Calculated properties

CsHI2 in I4/mcm; rSCAN; formation energy per atom: -1.02 eV per atom
cubic Ni7Hg in Fm-3m, cubic; MACE-MPA-0 (machine-learned potential); lowest optical phonon frequency at Γ (imaginary shown as negative): 81.61 cm-1
hexagonal NaCuS in P6_3/mmc, hexagonal; PBEsol; c13: 18.91 GPa; c33: 49.03 GPa; c44: 17.04 GPa; Voigt-Reuss-Hill Poisson ratio ν_VRH: 0.274; longitudinal wave speed cL in a polycrystal: 4.891 km s⁻¹; transverse sound velocity vt of the polycrystalline aggregate: 2.728 km s⁻¹
GaB3As2PSb in Cm; PBEsol; formation energy per atom: 0.13 eV per atom
HfTiGe2 in R-3m; BEEF-vdW; calculated energy band gap: 0.00 eV
SrMg4AsP7 in P1; PET-OMAD-S (machine-learned potential); bulk elastic modulus: 58 GPa
monoclinic InSb3STe5 in Pm, monoclinic, keeping the BiSb3STe5 lattice; MACE-MPA-0+D3(BJ) (machine-learned potential) (remark: without LO-TO splitting); highest phonon wavenumber at q = 0 (without LO–TO splitting): 177 cm-1
PtPdZn in I4mm; PBEsol; electrical resistivity at 300 K: 3.9 μΩ·cm
monoclinic HfH2Se2 in C2/m, monoclinic; r²SCAN+D3(BJ)-ATM; V/N: 21.6 Å3/atom
tetragonal Ag2ZnSiTe4 in I-42m, tetragonal; r²SCAN; electron effective mass m*: 0.09 m0
TaGeAs in I4mm; HSE06; near-Fermi-level density of states (DOS, window half-width ≈ 0.2 eV): 0.324 states/eV per atom; mean magnitude of the group velocity on the Fermi surface: 8.588 10⁵ m/s; GH: 109.8 GPa; E_Hill: 267.8 GPa; c11: 267.2 GPa; c12: 128.7 GPa
tetragonal PdFeOTe in P4/nmm, tetragonal; HSE06 (remark: doubtful: it relaxed to a cell whose proportions differ from the given one's by over 8%); near-Fermi-level density of states (DOS, window half-width ≈ 0.2 eV): 0.277 states/eV per atom; spin polarization ratio near the Fermi energy: -1.32 %; GH: 24.87 GPa; E_Hill: 67.04 GPa; c11: 161.2 GPa; c12: 118.8 GPa